First-principles data

DFT-r2SCAN predicts that orthorhombic SrSiF<sub>6</sub> (strontium hexafluorosilicate) (Cmc2<sub>1</sub>) has a ΔH<sub>f</sub> of -3.8 eV atom⁻¹.
DFT-r2SCAN gives CuSe2O5 (C2/c) a ΔH<sub>f</sub> of -0.7 eV atom⁻¹.
r2SCAN+rVV10 gives monoclinic PbFe<sub>2</sub>Te<sub>4</sub> (C2/m) a ΔH<sub>f</sub> of -0.1 eV atom⁻¹.
DFT-r2SCAN predicts that hexagonal Hf<sub>2</sub>Os<sub>3</sub>Si (P6<sub>3</sub>/mmc) has a ΔH<sub>f</sub> of -0.5 eV atom⁻¹.
r2SCAN+rVV10 gives cubic K<sub>2</sub>AgAu (Fm-3m) a ΔH<sub>f</sub> of 0.0 eV atom⁻¹.
DFT-HSE06 gives monoclinic LuCu<sub>5</sub>S<sub>4</sub> (P2/m) a ΔH<sub>f</sub> of -0.8 eV atom⁻¹.
PBE0 predicts that tetragonal SrLa<sub>2</sub>Ga<sub>2</sub>O<sub>7</sub> (I4/mmm) has a ΔH<sub>f</sub> of -2.8 eV atom⁻¹.
DFT-r2SCAN gives rhombohedral ScTiO<sub>3</sub> (R-3) a ΔH<sub>f</sub> of -3.5 eV atom⁻¹.
DFT-r2SCAN predicts that hexagonal ordered Ba<sub>0.25</sub>Ca<sub>0.75</sub>Se (P-6m2) has a ΔH<sub>f</sub> of -2.3 eV atom⁻¹.
DFT-PBE gives Pd3Ga (I4/mcm) a ΔH<sub>f</sub> of -0.5 eV atom⁻¹.
HSEsol predicts that Cs2PdI2Br4 (I4/mmm) has a ΔH<sub>f</sub> of -1.1 eV atom⁻¹.
DFT-r2SCAN predicts that tetragonal Na<sub>2</sub>Tl<sub>3</sub>Te<sub>3</sub> (I-42m) has a ΔH<sub>f</sub> of -0.6 eV atom⁻¹.
DFT-r2SCAN predicts that orthorhombic La<sub>10</sub>Ni<sub>2</sub>Sb<sub>5</sub> (Amm2) (spin polarisation off) has a ΔH<sub>f</sub> of -0.9 eV atom⁻¹.
DFT-PBE gives orthorhombic Lu<sub>3</sub>BO<sub>6</sub> (Cmc2<sub>1</sub>) a ΔH<sub>f</sub> of -3.2 eV atom⁻¹.
r2SCAN+U gives orthorhombic Fe<sub>3</sub>VO<sub>6</sub> (Pna2<sub>1</sub>) a ΔH<sub>f</sub> of -1.8 eV atom⁻¹.
DFT-r2SCAN gives tetragonal MgTi<sub>4</sub>MnBi<sub>2</sub> (I4/mcm) a ΔH<sub>f</sub> of -0.1 eV atom⁻¹.
DFT-r2SCAN predicts that rhombohedral KLa<sub>2</sub>Cu<sub>2</sub>As<sub>3</sub> (R-3m) has a ΔH<sub>f</sub> of -1.1 eV atom⁻¹.
DFT-r2SCAN gives hexagonal CsPd<sub>3</sub>Pb<sub>5</sub> (P6/mmm) a ΔH<sub>f</sub> of -0.3 eV atom⁻¹.
DFT-PBE gives triclinic RbSbF<sub>6</sub> (rubidium hexafluoroantimonate) (P1) a ΔH<sub>f</sub> of -2.5 eV atom⁻¹.
r2SCAN+U gives ZnMnO2 (P41212) a ΔH<sub>f</sub> of -1.8 eV atom⁻¹.
DFT-PBE gives Ta2B (I4/m) (no spin) a ΔH<sub>f</sub> of -0.5 eV atom⁻¹.
DFT-PBE gives Hf2Ru3RhSi2 (Pn-3m) a ΔH<sub>f</sub> of -0.7 eV atom⁻¹.
DFT-r2SCAN gives rhombohedral Hf<sub>2</sub>Ti<sub>7</sub>C<sub>6</sub> (R-3) a ΔH<sub>f</sub> of -0.8 eV atom⁻¹.
DFT-r2SCAN predicts that hexagonal LuZnAl (P-6m2) has a ΔH<sub>f</sub> of -0.5 eV atom⁻¹.
DFT-r2SCAN predicts that trigonal SrCu<sub>6</sub> (P-31m) has a ΔH<sub>f</sub> of 0.0 eV atom⁻¹.
DFT-HSE06 predicts that orthorhombic LiYSiO<sub>4</sub> (Pnma) has a ΔH<sub>f</sub> of -3.1 eV atom⁻¹.
r2SCAN+U predicts that orthorhombic MnF<sub>3</sub> (manganese(III) fluoride) (Pnma) has a ΔH<sub>f</sub> of -2.8 eV atom⁻¹. As measured, MnF3 (C2/c) has a formation enthalpy of -261 kcal/mol (298.15 K).
DFT-r2SCAN predicts that orthorhombic URhSi (Pnma) (spin polarisation off) has a ΔH<sub>f</sub> of -0.7 eV atom⁻¹.
r2SCAN+U predicts that rhombohedral Cs<sub>2</sub>Fe<sub>2</sub>U<sub>3</sub>O<sub>13</sub> (R-3m) has a ΔH<sub>f</sub> of -2.6 eV atom⁻¹.
DFT-r2SCAN predicts that triclinic Dy<sub>2</sub>Ga<sub>5</sub>Ge<sub>7</sub> (P1) has a ΔH<sub>f</sub> of -0.2 eV atom⁻¹.
DFT-HSE06 predicts that monoclinic TlHgO<sub>2</sub>Cl (C2/m) has a ΔH<sub>f</sub> of -0.5 eV atom⁻¹.
r2SCAN+U gives tetragonal Co<sub>3</sub>O<sub>4</sub> (cobalt(II,III) oxide) (I-4) a ΔH<sub>f</sub> of -1.0 eV atom⁻¹. Experiment gives Co3O4 (cubic, Fd-3m) a formation enthalpy of -892 kJ/mol.